Within HSE06 on r²SCAN geometries, a Zn atom (bonded to 4 O; 2.93 Å from the defect) at an O vacancy holding one H (charge +1; as H on metal; the missing O was bonded to 1 In and 3 Zn; nearest metals Zn at 1.9 Å, Zn at 2.3 Å, In at 2.6 Å, Zn at 2.9 Å and Ga at 3.2 Å) in amorphous InGaZnO₄ quenched at 270 K/ps (remark: such values missed their lab check; a learned potential made the glass; includes a lasting rearrangement of the glass; the sign means little, as η is near 1) is found to have a ⁶⁷Zn NMR quadrupolar coupling parameter C_Q of 24.5 MHz.
A Zn atom (bonded to 4 O at 1.91 to 2.07 Å) (the lower in coupling of 2 such) in amorphous InZnO_x (In/Zn = 1/1) (no defects, quench #4) was studied in r²SCAN with semicore states (remark: such values missed their lab check; a learned potential made the glass; the sign means little, as η is near 1), where its ⁶⁷Zn NMR quadrupolar coupling parameter C_Q equals -17.8 MHz.
Within r²SCAN with semicore states, a Zn atom (bonded to 4 O at 1.97 to 2.17 Å) in amorphous oxide with a metal composition of In:Ga:Zn = 1:3:6 (no defects, quench #2) (remark: such values missed their lab check; a learned potential made the glass) is found to have a ⁶⁷Zn NMR quadrupolar coupling parameter C_Q of -25.6 MHz.
Within r²SCAN, a Zn atom (neighbours O at 1.91, 1.94 and 2.04 Å; H at 1.68 Å; nearest metal Zn at 2.72 Å; 1.68 Å from the defect) at an O vacancy holding one H (charge +1; as H on metal; the missing O was bonded to 1 In, 1 Ga and 2 Zn; nearest metals Zn at 2.0 Å, Zn at 2.0 Å, In at 2.2 Å, Ga at 2.5 Å and Zn at 3.4 Å) in amorphous In-Ga-Zn oxide (In:Ga:Zn = 1:1:2) (remark: such values missed their lab check; a learned potential made the glass) is found to have a ⁶⁷Zn NMR quadrupolar coupling parameter C_Q of 19.7 MHz and an EFG tensor asymmetry of 0.39.